Simulation summary

crystal  symmetry  system  method  remark  result
Ba₄AsCl₅  Immm, #71  -  r²SCAN+D3(BJ)-ATM  -  theoretical smallest direct gap 1.845 eV
LaPbO2Br  I4mm  +1% biaxial strain in the (001) plane  DFT-PBEsol  -  volume 21.5 Å³ per atom
Mg₂SiGeSb₄  I4̄, #82  -  SevenNet-l3i5 (machine-learned potential)  -  bulk modulus 40 GPa
Pd₄Si  Cmmm, #65  -  DFT-PBEsol  without LO-TO splitting  top optical phonon 366 cm⁻¹